- ZnBaOSe [Cmcm]: r2SCAN meta-GGA electronic permittivity 5.17, ionic permittivity 13.8, refractive index 2.27, birefringence 0.193, reflectance below the gap 0.151, electronic polarisability 11.6 Å³ per formula unit
- MoSrF6 [R-3]: r2SCAN+U and HSE06 electronic permittivity 2.09, ionic permittivity 3.68, refractive index 1.45, birefringence 0.022, reflectance below the gap 0.033, electronic polarisability 8.80 Å³ per formula unit
- elpasolite TbKCs2Cl6: HSE06 hybrid DFT electronic permittivity 2.49, refractive index 1.58, birefringence 0.000, reflectance below the gap 0.050, electronic polarisability 27.1 Å³ per formula unit
- SrP3 [C2/m]: r2SCAN meta-GGA electronic permittivity 9.59, ionic permittivity 5.13, refractive index 3.10, birefringence 0.374, reflectance below the gap 0.262, electronic polarisability 15.9 Å³ per formula unit